Computed values

## trigonal Sn<sub>3</sub>Ge<sub>4</sub>C [P3m1, trigonal], uniaxial [0001] strain of +1%
PBEsol results
remark: doubtful
DOS within ~0.2 eV of E<sub>F</sub>: 0.145 states/eV per atom

## tetragonal Ca<sub>2</sub>SeH<sub>2</sub> [I4/mmm, tetragonal]
r2SCAN-L results
electron effective mass m*: 0.52 m_e

## tetragonal HgZnPb<sub>2</sub>Bi<sub>4</sub> [I-4, tetragonal]
SevenNet-l3i5 (machine-learned potential) results
remark: doubtful: it relaxed to a cell whose proportions differ from the given one's by over 8%; without LO-TO splitting
highest Γ-point phonon frequency: 129 cm-1

## tetragonal Rh<sub>5</sub>Pt [P4/mmm, tetragonal]
HSE12s+SOC results
DOS within ~0.2 eV of E<sub>F</sub>: 0.896 states/eV per atom

## ZrSn2GeO8 [I-4]
MACE-MPA-0 (machine-learned potential) results
minimum optical phonon frequency ω<sub>min</sub> at the Γ point (imaginary modes negative): 51.60 cm-1

## tetragonal SrCuFeB<sub>2</sub> [I-4m2, tetragonal]
r²SCAN results
magnetic moment per atom: 0.18 μB per atom

## monoclinic Ba<sub>2</sub>CdC<sub>3</sub>N<sub>6</sub> [C2/m, monoclinic]
LDA results
remark: doubtful: it includes the strain energy of another functional's geometry
formation energy referenced to the R-3m phases of CdCN<sub>2</sub> and BaCN<sub>2</sub>: 22.12 meV atom⁻¹

## InAlP2 [R3m]
PBEsol results
minimum optical phonon frequency ω<sub>min</sub> at the Γ point (imaginary modes negative): 46.26 cm-1

## antiperovskite La3InO [Pm-3m], +2.25% uniaxial strain along [110], other dimensions held
PBEsol results
remark: without LO-TO splitting
highest Γ-point phonon frequency: 347 cm-1

## FrKBrCl [P2/m]
HSE06 results
formation energy referenced to the R-3m phases of FrKCl<sub>2</sub> and FrKBr<sub>2</sub>: 7.640 meV atom⁻¹

## Ag2InO4 [I41/a]
SevenNet-0 (machine-learned potential) results
second-order elastic constant C<sub>44</sub>: 30.52 GPa
Poisson's ratio (Voigt–Reuss–Hill average): 0.349
polycrystalline longitudinal sound velocity: 4.773 km/s
isotropic aggregate V<sub>S</sub>: 2.297 km/s
Θ<sub>D</sub> (elastic): 332.1 K

## monoclinic AuAg<sub>4</sub>In [P2/m, monoclinic]
vdW-DF-cx results
DOS within ~0.4 eV of E<sub>F</sub>: 0.309 states/eV per atom

## cubic Ca<sub>3</sub>Mg [Pm-3m, cubic]
WC results
ΔE<sub>f</sub>: -0.01 eV atom⁻¹

## tetragonal AuAlS<sub>2</sub> [I-42d, tetragonal]
r2SCAN+D3(BJ) results
m<sub>h</sub>* (harmonic average over directions): 0.771 m_e

## Ta2Nb2AsN3 [Pmm2]
r²SCAN results
remark: without LO-TO splitting
highest Γ-point phonon frequency: 547 cm-1

## monoclinic NbTi<sub>3</sub>Si<sub>2</sub>Ge<sub>2</sub> [Pm, monoclinic]
PBEsol results
bulk modulus K: 155 GPa

## tetragonal LaCaSi<sub>4</sub> [I-4m2, tetragonal], keeping the SrCaSi<sub>4</sub> lattice
LDA results
DOS within ~0.2 eV of E<sub>F</sub>: 0.409 states/eV per atom

## tetragonal Ti<sub>5</sub>Ni<sub>3</sub> [P4/mmm, tetragonal]
HISS results
atomic volume: 14.1 Å^3/atom

## orthorhombic Hf<sub>2</sub>V<sub>2</sub>C<sub>3</sub>N [Pmmm, orthorhombic]
r2SCAN+SOC results
remark: doubtful: it includes the strain energy of another functional's geometry
ΔE<sub>f</sub>: -0.89 eV atom⁻¹

## AuAg [Pmmn]
r2SCAN+SOC results
atomic volume: 17.3 Å^3/atom

## rhombohedral Pt<sub>2</sub>Al<sub>3</sub> [R-3m, rhombohedral]
r²SCAN results
remark: doubtful
DOS within ~0.2 eV of E<sub>F</sub>: 0.306 states/eV per atom

## monoclinic InGa<sub>3</sub>AlAs<sub>2</sub>Sb<sub>3</sub> [Cm, monoclinic], external pressure of 1.5 GPa
r²SCAN results
theoretical band gap: 0.66 eV

## orthorhombic CaYC<sub>4</sub> [Cmmm, orthorhombic], uniaxial [001] strain of +3%
N12 results
DOS within ~0.2 eV of E<sub>F</sub>: 0.157 states/eV per atom
elastic strain energy: 5.286 meV atom⁻¹
uniaxial tensile stress (negative in compression): 3.976 GPa

## β-Sn [I41/amd], +2% biaxial strain in the (110) plane, other dimensions held
HSE06 results
remark: without LO-TO splitting
highest Γ-point phonon frequency: 118 cm-1
experiment: unstrained Sn (β-Sn, I41/amd): highest zone-centre phonon 132.5 cm⁻¹ (Γ5 mode, neutron scattering)